At the LAK on r²SCAN geometries level, a Zn atom (bonded to 5 O; to 4 O without the defect; 2.64 Å from the defect) at interstitial H (charge -1; as a hydroxyl; nearest metals Zn at 2.5 Å, Zn at 2.6 Å, Zn at 2.6 Å, Zn at 2.7 Å and In at 2.7 Å) in amorphous In-Zn mixed oxide with a molar In-to-Zn ratio of 1:5 (remark: such values missed their lab check; a learned potential made the glass; it may ionize in a larger cell; metals trap two of the electrons, and in HSE06 such forms are almost never as stable as charge +1; includes a lasting rearrangement of the glass) shows a ⁶⁷Zn quadrupole coupling C_Q (eQV_zz/h) of 14.5 MHz.
At the r²SCAN level, a F–vacancy defect pair (F_O–v_La) in rhombohedral LaAlO₃ (charge state -2) (remark: such values missed their lab check, which had only other elements) shows a mean initial-state Al 2p binding energy shift of 2 atoms at 2.4 Å from the defect centre, relative to the pristine crystal of 0.10 eV and a mean initial-state La 3d binding energy shift of 2 atoms at 3.0 Å from the defect centre, relative to the pristine crystal of -0.16 eV.